Relaxed structures from a DFT study of interstitial B at the coincidence interface of Si-terminated NiSi2(111) with O-terminated α-quartz SiO2(0001)

They can include metastable forms and reference structures, such as a clean host or a free molecule. Learned potentials proposed many of the starting structures, and made any amorphous part.

A slab (BNi37O48Si94), relaxed in r2SCAN with the first 33 atoms held:
180
Lattice="9.52 3.2978 0 -7.616 6.5957 0 0 0 39.83" pbc="T T F"
Si -4.753 6.442 14.971
Si -0.022 7.899 14.964
Si -1.244 3.285 15.147
Si 3.394 4.51 15.31
O 3.27 1.289 15.575
O 0.032 6.485 15.743
O -1.68 4.636 15.944
O 0.027 9.118 16.041
O -0.311 2.35 16.1
O 2.839 5.8 16.13
O -5.038 5.407 16.185
O 3.867 3.497 16.533
Si -0.934 5.776 16.896
Si 3.783 1.877 17.036
Si 0.15 2.378 17.685
Si 2.154 5.787 17.652
Si 0.15 8.963 17.681
Si -5.512 5.615 17.757
Si 5.957 5.669 17.897
Ni -1.815 7.686 18.267
Ni 2.075 1.288 18.502
Ni 4.016 4.518 18.508
Ni 0.282 4.607 18.478
Ni 7.779 4.514 18.612
Ni 2.062 7.893 18.561
Ni -3.65 4.499 18.675
Si 0.188 0.184 19.118
Si 5.871 3.309 19.104
Si 3.953 6.721 19.136
Si 2.116 3.443 19.202
Si -1.652 3.479 19.181
Si -3.659 6.703 19.183
Si 0.157 6.785 19.164
O 6.5 5.011 6.498
O -1.652 6.474 6.52
O 3 8.054 6.522
O 1.881 3.209 6.594
O 7.271 3.976 7.471
O 2.554 2.161 7.622
O 3.385 6.949 7.633
O -1.046 5.504 7.659
Si 6.284 5.107 8.097
Si -2.118 6.663 8.058
Si 2.557 8.284 8.06
Si 1.562 3.325 8.176
O -3.591 6.285 8.531
O 1.031 8.228 8.51
O 0.143 2.895 8.772
O 4.918 4.628 8.771
O -2.543 2.997 8.949
O -6.204 6.034 9.009
O -1.566 7.868 8.977
O 2.236 4.485 9.078
Si -0.12 8.198 9.632
Si -1.128 3.18 9.726
Si -4.746 6.306 9.651
Si 3.678 4.712 9.795
O -0.962 4.668 10.329
O 2.781 1.156 10.363
O 7.369 3.021 10.4
O 3.721 6.161 10.502
O -4.41 5.134 10.725
O 0.257 7.023 10.681
O -1.156 2.119 10.947
O 3.826 3.549 10.914
Si -0.328 5.703 11.402
Si 3.156 2.21 11.525
Si 4.385 7.225 11.523
Si 7.897 4.008 11.573
O 0.896 5.058 12.249
O 1.78 2.587 12.301
O 9.19 3.367 12.278
O -1.569 6.129 12.332
O 3.173 7.838 12.372
O 4.25 1.546 12.495
O 5.453 6.515 12.504
O 6.702 4.226 12.654
Si 1.129 3.764 13.207
Si 2.355 8.923 13.216
Si -2.46 7.067 13.276
Si 5.92 5.349 13.524
O -0.34 3.456 13.808
O 1.263 8.058 14.029
O -3.473 6.052 14.057
O -6.124 6.485 14.112
O -1.445 7.941 14.193
O 4.628 4.77 14.312
O 2.152 3.993 14.433
O -2.619 2.597 14.682
Si -1.743 7.788 20.621
Si 0.226 4.542 20.741
Si 4.001 4.477 20.739
Si 2.104 1.247 20.752
Si 7.816 4.537 20.818
Si 2.095 7.837 20.786
Si -3.573 4.55 20.857
Ni 5.909 3.39 21.523
Ni 4.01 6.693 21.533
Ni 0.201 0.148 21.584
Ni -1.67 3.433 21.602
Ni 2.105 3.436 21.614
Ni -3.62 6.74 21.597
Ni 0.178 6.746 21.565
Si 0.213 2.332 22.33
Si 4.005 2.328 22.298
Si -5.523 5.614 22.294
Si -1.699 5.643 22.309
Si 2.085 5.638 22.299
Si 5.923 5.61 22.281
Si 0.197 8.932 22.29
Si 5.896 3.429 23.844
Si 0.194 0.14 23.895
Si -1.692 3.439 23.898
Si 2.11 3.423 23.905
Si -3.611 6.707 23.887
Si 0.204 6.746 23.871
Si 3.994 6.712 23.865
Ni 4.016 2.306 24.623
Ni -5.523 5.598 24.641
Ni -1.682 5.638 24.639
Ni 5.9 5.633 24.614
Ni 0.182 8.953 24.622
Ni 0.202 2.336 24.667
Ni 2.092 5.633 24.656
Si 2.103 1.197 25.396
Si -3.598 4.53 25.4
Si 4.005 4.518 25.378
Si 7.785 4.558 25.418
Si -1.696 7.828 25.409
Si 2.078 7.829 25.405
Si 0.218 4.537 25.455
Si 3.995 2.252 26.948
Si 0.195 2.329 26.989
Si -1.639 5.651 26.965
Si 5.787 5.697 27.04
Si 0.154 8.974 26.957
Si -5.526 5.471 27.066
Si 2.195 5.673 27.079
Ni 4 4.372 27.63
Ni 2.084 1.176 27.675
Ni -3.478 4.605 27.666
Ni 7.776 4.578 27.708
Ni -1.69 7.832 27.717
Ni 1.955 7.873 27.678
Ni 0.212 4.514 27.774
Si 0.174 0.131 28.44
Si 2.105 3.385 28.476
Si 5.905 3.43 28.496
Si -3.599 6.744 28.478
Si 0.182 6.713 28.545
Ni 3.995 6.719 28.517
Si -1.723 3.43 28.562
Si 3.976 4.611 29.931
Si 2.149 1.228 30.034
Si -3.73 4.5 29.969
Si 7.847 4.463 30.05
Si 2.252 7.73 29.999
Si 0.105 4.492 30.14
Si -1.661 7.831 30.093
Ni 2.049 3.426 30.748
Ni 5.91 3.425 30.747
Ni -7.337 6.663 30.679
Ni -3.585 6.759 30.734
Ni 0.23 6.694 30.826
Ni -1.841 3.338 30.891
Ni 4.061 6.67 31.01
Si 0.245 2.23 31.501
Si 3.982 2.375 31.571
Si 2.071 5.603 31.614
Si -5.457 5.682 31.58
Si -1.746 5.654 31.565
Si 0.312 8.91 31.55
Si 5.846 5.455 31.857
B 3.788 5.601 32.818
Ni 4.797 3.868 33.053
Si -1.357 2.197 33.18
Si 2.522 3.856 33.225
Si -2.552 4.145 33.166
Si 4.519 7.407 33.292
Si 6.928 3.425 33.365

A slab (BNi37O48Si94), relaxed in r2SCAN with the first 33 atoms held:
180
Lattice="9.52 3.2978 0 -7.616 6.5957 0 0 0 39.83" pbc="T T F"
Si -4.753 6.442 14.971
Si -0.022 7.899 14.964
Si -1.244 3.285 15.147
Si 3.394 4.51 15.31
O 3.27 1.289 15.575
O 0.032 6.485 15.743
O -1.68 4.636 15.944
O 0.027 9.118 16.041
O -0.311 2.35 16.1
O 2.839 5.8 16.13
O -5.038 5.407 16.185
O 3.867 3.497 16.533
Si -0.934 5.776 16.896
Si 3.783 1.877 17.036
Si 0.15 2.378 17.685
Si 2.154 5.787 17.652
Si 0.15 8.963 17.681
Si -5.512 5.615 17.757
Si 5.957 5.669 17.897
Ni -1.815 7.686 18.267
Ni 2.075 1.288 18.502
Ni 4.016 4.518 18.508
Ni 0.282 4.607 18.478
Ni 7.779 4.514 18.612
Ni 2.062 7.893 18.561
Ni -3.65 4.499 18.675
Si 0.188 0.184 19.118
Si 5.871 3.309 19.104
Si 3.953 6.721 19.136
Si 2.116 3.443 19.202
Si -1.652 3.479 19.181
Si -3.659 6.703 19.183
Si 0.157 6.785 19.164
O 6.495 5.01 6.484
O -1.656 6.47 6.509
O 2.996 8.058 6.508
O 1.876 3.21 6.579
O 7.264 3.974 7.456
O 2.549 2.162 7.605
O -1.048 5.503 7.649
O 3.386 6.954 7.619
Si -2.119 6.662 8.048
Si 2.556 8.287 8.048
Si 6.279 5.106 8.082
Si 1.559 3.326 8.161
O -3.591 6.283 8.524
O 1.031 8.226 8.501
O 0.139 2.897 8.758
O 4.913 4.628 8.757
O -2.546 2.993 8.937
O -6.206 6.039 8.996
O -1.567 7.87 8.963
O 2.234 4.485 9.062
Si -4.749 6.306 9.642
Si -0.122 8.195 9.622
Si -1.131 3.176 9.714
Si 3.674 4.713 9.782
O -0.97 4.665 10.319
O 2.781 1.156 10.354
O 7.368 3.017 10.394
O 3.717 6.162 10.49
O -4.418 5.134 10.716
O 0.25 7.016 10.669
O -1.155 2.113 10.933
O 3.822 3.549 10.901
Si -0.333 5.697 11.392
Si 3.158 2.209 11.516
Si 4.379 7.222 11.514
Si 7.897 4.005 11.566
O 0.892 5.049 12.236
O 1.786 2.584 12.3
O 9.191 3.364 12.27
O -1.57 6.124 12.328
O 3.169 7.834 12.368
O 4.258 1.546 12.48
O 5.448 6.509 12.494
O 6.704 4.228 12.647
Si 1.13 3.762 13.203
Si 2.355 8.921 13.212
Si -2.459 7.066 13.269
Si 5.919 5.349 13.518
O -0.337 3.455 13.809
O 1.262 8.06 14.027
O -3.474 6.057 14.052
O -6.123 6.481 14.109
O -1.443 7.939 14.188
O 4.629 4.771 14.312
O 2.154 3.998 14.427
O -2.618 2.601 14.674
Si -1.747 7.785 20.62
Si 0.227 4.538 20.742
Si 4.001 4.471 20.738
Si 2.101 1.245 20.753
Si 7.813 4.531 20.819
Si 2.094 7.833 20.788
Si -3.571 4.548 20.858
Ni 5.905 3.382 21.525
Ni 4.014 6.688 21.525
Ni 0.198 0.143 21.586
Ni -1.667 3.429 21.602
Ni 2.107 3.432 21.617
Ni -3.624 6.736 21.598
Ni 0.173 6.742 21.558
Si 0.215 2.327 22.33
Si 4.003 2.321 22.306
Si -5.525 5.608 22.292
Si -1.701 5.64 22.305
Si 2.084 5.638 22.287
Si 5.925 5.604 22.275
Si 0.194 8.927 22.291
Si 5.894 3.417 23.846
Si 0.19 0.133 23.899
Si -1.687 3.431 23.899
Si 2.111 3.422 23.907
Si -3.618 6.701 23.889
Si 0.199 6.74 23.865
Si 4.003 6.706 23.855
Ni 4.011 2.295 24.638
Ni -5.529 5.584 24.637
Ni -1.69 5.631 24.63
Ni 2.094 5.644 24.633
Ni 5.912 5.622 24.607
Ni 0.179 8.941 24.626
Ni 0.208 2.332 24.671
Si 4.002 4.521 25.347
Si 2.101 1.177 25.408
Si -3.602 4.52 25.395
Si 0.221 4.544 25.434
Si 7.795 4.545 25.419
Si -1.695 7.817 25.421
Si 2.075 7.826 25.426
Si 3.996 2.24 26.962
Si 0.2 2.322 26.994
Si -1.646 5.638 26.961
Si 5.812 5.678 27.027
Si 0.158 8.965 26.964
Si -5.535 5.461 27.066
Si 2.195 5.687 27.055
Ni 4.003 4.386 27.587
Ni 2.08 1.141 27.689
Ni 0.237 4.539 27.732
Ni -3.494 4.58 27.658
Ni 7.798 4.568 27.709
Ni -1.685 7.813 27.737
Ni 1.956 7.876 27.709
Si 2.115 3.375 28.421
Si 0.167 0.117 28.529
Si -1.685 3.444 28.523
Si 5.9 3.438 28.458
Si -3.599 6.717 28.493
Si 0.19 6.711 28.601
Ni 3.983 6.708 28.584
Si -3.799 4.432 29.947
Si 3.947 4.706 29.859
Si 2.094 1.196 30.029
Si 2.19 7.739 30.049
Si 0.192 4.54 30.104
Si 7.839 4.491 30.057
Si -1.684 7.835 30.1
Ni 2.087 3.418 30.639
Ni 5.875 3.457 30.687
Ni 0.236 0.096 30.821
Ni -1.74 3.417 30.823
Ni -3.615 6.689 30.774
Ni 0.191 6.734 30.912
Ni 3.929 6.679 31.135
Si 3.921 2.238 31.51
Si -5.496 5.618 31.629
Si -1.726 5.61 31.579
Si 5.929 5.669 31.627
Si 0.165 8.987 31.662
Si 0.289 2.239 31.768
Si 1.978 5.501 31.814
Ni 4.095 4.33 32.157
B -2.654 4.123 32.784
Si 2.074 3.43 33.113
Si -1.655 2.466 33.198
Si 6.335 3.74 33.154
Si -3.502 6.1 33.202
Si 4.752 7.249 33.367

A slab (Ni37O48Si94), relaxed in r2SCAN with the first 33 atoms held:
179
Lattice="9.52 3.2978 0 -7.616 6.5957 0 0 0 39.83" pbc="T T F"
Si -4.753 6.442 14.971
Si -0.022 7.899 14.964
Si -1.244 3.285 15.147
Si 3.394 4.51 15.31
O 3.27 1.289 15.575
O 0.032 6.485 15.743
O -1.68 4.636 15.944
O 0.027 9.118 16.041
O -0.311 2.35 16.1
O 2.839 5.8 16.13
O -5.038 5.407 16.185
O 3.867 3.497 16.533
Si -0.934 5.776 16.896
Si 3.783 1.877 17.036
Si 0.15 2.378 17.685
Si 2.154 5.787 17.652
Si 0.15 8.963 17.681
Si -5.512 5.615 17.757
Si 5.957 5.669 17.897
Ni -1.815 7.686 18.267
Ni 2.075 1.288 18.502
Ni 4.016 4.518 18.508
Ni 0.282 4.607 18.478
Ni 7.779 4.514 18.612
Ni 2.062 7.893 18.561
Ni -3.65 4.499 18.675
Si 0.188 0.184 19.118
Si 5.871 3.309 19.104
Si 3.953 6.721 19.136
Si 2.116 3.443 19.202
Si -1.652 3.479 19.181
Si -3.659 6.703 19.183
Si 0.157 6.785 19.164
O 6.504 5.005 6.498
O -1.657 6.469 6.518
O 3 8.059 6.52
O 1.878 3.207 6.591
O 7.27 3.97 7.473
O 2.552 2.158 7.617
O 3.387 6.954 7.63
O -1.051 5.499 7.656
Si 6.283 5.101 8.096
Si -2.122 6.658 8.056
Si 2.555 8.285 8.059
Si 1.56 3.321 8.173
O -3.595 6.278 8.53
O 1.029 8.222 8.507
O 0.14 2.891 8.769
O 4.914 4.624 8.766
O -2.545 2.99 8.951
O -6.209 6.036 9.011
O -1.57 7.863 8.974
O 2.234 4.482 9.075
Si -0.124 8.194 9.629
Si -1.129 3.173 9.727
Si -4.75 6.306 9.651
Si 3.675 4.712 9.791
O -0.965 4.663 10.328
O 2.783 1.16 10.356
O 7.364 3.018 10.396
O 3.719 6.164 10.493
O -4.417 5.137 10.729
O 0.252 7.018 10.679
O -1.152 2.111 10.946
O 3.825 3.552 10.914
Si -0.329 5.697 11.4
Si 3.158 2.21 11.522
Si 4.387 7.218 11.521
Si 7.903 3.998 11.571
O 0.897 5.053 12.244
O 1.783 2.583 12.303
O 9.201 3.349 12.259
O -1.568 6.122 12.336
O 3.184 7.819 12.391
O 4.255 1.543 12.487
O 5.464 6.498 12.488
O 6.716 4.215 12.662
Si 1.13 3.761 13.206
Si 2.36 8.915 13.215
Si -2.459 7.065 13.275
Si 5.925 5.342 13.521
O -0.34 3.454 13.808
O 1.262 8.059 14.028
O -3.474 6.052 14.055
O -6.125 6.485 14.111
O -1.446 7.94 14.192
O 4.628 4.77 14.309
O 2.152 3.993 14.433
O -2.619 2.598 14.68
Si -1.745 7.784 20.621
Si 0.228 4.539 20.741
Si 4.001 4.473 20.739
Si 2.106 1.246 20.753
Si 7.814 4.53 20.817
Si 2.097 7.832 20.788
Si -3.57 4.55 20.856
Ni 5.906 3.381 21.527
Ni 4.018 6.688 21.53
Ni 0.202 0.144 21.58
Ni -1.667 3.428 21.599
Ni 2.106 3.434 21.617
Ni -3.62 6.738 21.606
Ni 0.177 6.742 21.562
Si 0.214 2.326 22.327
Si 4.003 2.324 22.307
Si -5.524 5.61 22.291
Si -1.698 5.637 22.305
Si 2.088 5.638 22.291
Si 5.928 5.602 22.278
Si 0.199 8.928 22.29
Si 5.897 3.413 23.847
Si 0.198 0.137 23.893
Si -1.69 3.428 23.895
Si 2.108 3.427 23.906
Si -3.612 6.704 23.897
Si 0.201 6.74 23.871
Si 4.009 6.706 23.86
Ni 4.006 2.303 24.639
Ni -5.526 5.588 24.637
Ni -1.688 5.621 24.634
Ni 2.1 5.647 24.637
Ni 5.917 5.611 24.614
Ni 0.192 8.947 24.622
Ni 0.202 2.335 24.665
Si 2.093 1.183 25.403
Si -3.604 4.513 25.389
Si 0.229 4.542 25.437
Si 4.002 4.527 25.356
Si 7.802 4.545 25.433
Si -1.69 7.818 25.392
Si 2.082 7.828 25.438
Si 0.191 2.336 26.995
Si 3.99 2.257 26.959
Si -1.641 5.623 26.969
Si 5.821 5.668 27.04
Si 0.173 8.966 26.963
Si -5.525 5.474 27.065
Si 2.203 5.699 27.068
Ni 4.003 4.403 27.6
Ni -3.5 4.561 27.65
Ni 2.055 1.16 27.675
Ni 0.262 4.544 27.737
Ni 7.803 4.567 27.732
Ni -1.676 7.805 27.678
Ni 1.976 7.889 27.725
Si 5.895 3.406 28.444
Si -3.608 6.728 28.41
Si 2.122 3.371 28.47
Si -1.67 3.465 28.523
Si 0.181 0.124 28.573
Si 0.193 6.726 28.589
Ni 3.992 6.715 28.647
Si 3.952 4.74 29.879
Si 2.068 1.215 30.049
Si -3.775 4.464 29.977
Si 0.237 4.53 30.114
Si 7.847 4.495 30.068
Si -1.696 7.815 30.059
Si 2.199 7.759 30.09
Ni -3.64 6.704 30.605
Ni 2.165 3.413 30.712
Ni 5.859 3.438 30.674
Ni -1.678 3.455 30.807
Ni 0.21 0.124 30.882
Ni 0.189 6.732 30.883
Ni 3.953 6.756 31.23
Si 5.965 5.637 31.397
Si -1.802 5.669 31.611
Si 0.152 8.953 31.638
Si 3.938 2.143 31.828
Si 0.217 2.321 31.756
Si 1.97 5.557 31.825
Si -5.441 5.702 31.776
Ni 4.085 4.35 32.183
Si 6.304 3.808 33.046
Si -3.576 6.648 33.048
Si 1.956 3.514 33.129
Si -2.096 2.81 33.234
Si 4.788 6.421 33.388
